Au2AlGaO4 (R-3m, No. 166); GAM; low-frequency dielectric constant: 12.2
Zn8SeTe7 (Pmm2, No. 25); GGA-PBEsol (remark: doubtful); low-frequency dielectric constant: 11.5
lanthanum oxyorthosilicate (C2/c, No. 15); GGA-PBEsol; low-frequency dielectric constant: 13.2
antimony tetroxide (C2/c, No. 15), using the BiO2 cell parameters; GGA-PBEsol; low-frequency dielectric constant: 28.3 [expt.: unstrained SbO2 (cervantite, Pna21): static permittivity = 10.1 (at 1.75-2 MHz)]
LiNbO3-type magnesium titanate (R3c, No. 161); GGA-PBEsol; low-frequency dielectric constant: 23.6 [expt.: MgTiO3 (R-3): static permittivity = 17.5 (298 K)]
Ba2GaAgO4 (P4/mmm); GGA-PBEsol; low-frequency dielectric constant: 19.4
LiBi4Nb3O14 (C2/c, No. 15); r²SCAN; low-frequency dielectric constant: 69.3
HfNF (R-3m, No. 166); r2SCAN+D3(BJ); low-frequency dielectric constant: 20.1
Hf3ZrO8 (P-4m2, No. 115), -2% (110) biaxial strain; GGA-PBEsol; low-frequency dielectric constant: 37.8
TiNiGe half-Heusler; GGA-PBEsol; low-frequency dielectric constant: 27.8
MgNbOsAl (F-43m, No. 216); GGA-PBEsol (remark: doubtful); low-frequency dielectric constant: 52.6
BaHOI (P6_3mc, No. 186); GGA-PBEsol; low-frequency dielectric constant: 7.7
barium tetragermanate (P321, No. 150), +1.6% biaxial strain parallel to (11-20), zero out-of-plane strain; GGA-PBEsol; low-frequency dielectric constant: 12.2
LiAg2PS4 (I-42m, No. 121); GGA-PBEsol; low-frequency dielectric constant: 9.1
UCdO4 (R-3m, No. 166), +4.5% (0001) biaxial strain; GGA-PBEsol; low-frequency dielectric constant: 26.2
NaBeAs (P4/nmm); GGA-PBEsol; low-frequency dielectric constant: 13.7
KBe2BO3F2 (R32, No. 155); GGA-PBEsol; low-frequency dielectric constant: 5.7
LiNaSO4 (I-4); GGA-PBEsol; low-frequency dielectric constant: 4.5
MgNbFeAl (F-43m, No. 216); N12 (remark: doubtful); low-frequency dielectric constant: 63.0
RbKLi2Cd2Te4 (C222, No. 21); GGA-PBEsol; low-frequency dielectric constant: 12.7
Bi2CN2O2 (P6_3/mmc, No. 194); GGA-PBEsol; low-frequency dielectric constant: 32.4
K2CdCl4 (C2/m); GGA-PBEsol; low-frequency dielectric constant: 7.9
MgZn3O4 (Cm, No. 8); GGA-PBEsol (remark: doubtful); low-frequency dielectric constant: 8.7
Mg3CdF8 (Cmmm, No. 65), +3% (100) biaxial strain; GGA-PBEsol; low-frequency dielectric constant: 7.2
CsPdO6I (P312, No. 149); GGA-PBEsol; low-frequency dielectric constant: 8.0
GaAl2As3 (P3m1, No. 156); GGA-PBEsol (remark: doubtful); low-frequency dielectric constant: 13.0
LiTaRuSi (F-43m, No. 216); SG4; low-frequency dielectric constant: 35.4
Al4P3As (R3m, No. 160); r²SCAN; low-frequency dielectric constant: 9.7
In2Se3S2 (Cm, No. 8); GGA-PBEsol; low-frequency dielectric constant: 21.4
KHgS (C2/m, No. 12); GGA-PBEsol (remark: doubtful); low-frequency dielectric constant: 15.9
HfSeCl2 (R3m, No. 160); GGA-PBEsol; low-frequency dielectric constant: 27.4
LiNiO6I (P312, No. 149); GGA-PBEsol (remark: doubtful); low-frequency dielectric constant: 13.1